Computed values

YTaIr2Sb2 (Pmn21) by BLYP => calculated direct band gap 1.127 eV
Hg1 Mg1 Te4 Zn2 (No. 5) by HSE06 => relative energy E_rel (reference: I-42m ordering) -4.497 meV per atom
WRhCoCu (F-43m), on the lattice of NbRhCoCu by HSE06 => calculated electronic band gap 0.00 eV
Hf1 Lu1 N1 O2 (No. 74), at 2.5 GPa by r²SCAN => hole effective mass (harmonic mean over directions) 0.416 m0
D03 Mn3Ge by HSE06 (remark: doubtful: it includes the strain energy of another functional's geometry) => formation energy from the elements 0.60 eV atom⁻¹
Se2 Te2 Ti1 Zr1 (No. 164) by rev-vdW-DF2 => atomic volume 25.2 Å³/atom
As3 Ga1 In5 Sb3 (No. 25) by SevenNet-l3i5 (machine-learned potential) => bulk modulus K 42 GPa
Cr5 Ru3 (No. 65) by MACE-MPA-0 (machine-learned potential) => bulk modulus K 182 GPa
ordered Sn0.5Si0.5O2 (No. 160) by PBEsol+D3(BJ) (remark: doubtful: it includes the strain energy of another functional's geometry) => relative energy E_rel (reference: F-43m ordering) -72.94 meV per atom
Cu1 Ni5 (No. 123) by PBEsol => DOS near EF (about ±0.2 eV) 1.512 states/eV per atom, degree of spin polarisation around EF -74.06 %, maximum site-projected spin moment 0.630 μB
SnGe3Se3Te (Pm), +2.4% biaxial strain in the (001) plane by r²SCAN+rVV10 => longest Sn–X distance (X = first-shell neighbor) 2.917 Å, perpendicular strain ε⊥ along the (001) normal -1.448 %
ZnSiP2 (Pna21), +1.5% uniaxial strain along [100] by r²SCAN => atomic volume 19.1 Å³/atom
Ba1 Ca1 Hg1 P2 (No. 36) by B1WC => calculated direct band gap 1.241 eV
Sb2 Zn1 (No. 164), on the lattice of CdSb2 by PBEsol => DOS near EF (about ±0.2 eV) 0.413 states/eV per atom, average Fermi velocity 8.894 10⁵ m/s
Br1 La1 O2 Sr1 (No. 107) by SevenNet-l3i5+D3(BJ) (machine-learned potential) (remark: without LO-TO splitting) => ω_max(Γ) 424 cm-1
Pt3Cu2 (R-3m) by EAM (force field) (remark: without LO-TO splitting) => ω_max(Γ) 248 cm-1
C3H12AlN (No. 160), +3.6% biaxial strain in the (11-20) plane by r²SCAN (remark: doubtful) => hole effective mass (harmonic mean over directions) 3.431 m0
Cu1 Ga2 In2 O8 Zn1 (No. 6) by PBEsol => magnetic moment per atom 0.07 Bohr magnetons per atom
Mg1 Se1 Te3 Zn3 (No. 38) by PBEsol => atomic volume 27.7 Å³/atom
Ag5 F1 I4 (No. 139) by GFN1-xTB (tight binding) => electron effective mass m* 0.59 m0
C1 Sc2 (No. 164), at 8 GPa by r²SCAN => 589 nm reflectivity 35.23 %, refractive index at 589 nm 2.983, absorption index k at 589 nm 1.599, refractive index at 193 nm 1.838, absorption index k at 193 nm 1.474
Al1 Co1 Ni5 (No. 107), on the lattice of CoCu5Al by PBEsol => magnetic moment per atom 0.56 Bohr magnetons per atom
Al1 In2 Se3 (No. 1), +2.4% uniaxial strain along [010] by sX-LDA => calculated direct band gap 1.251 eV
Be3 Mg2 Se4 Te1 (No. 44) by PBEsol => electron effective mass m* 0.42 m0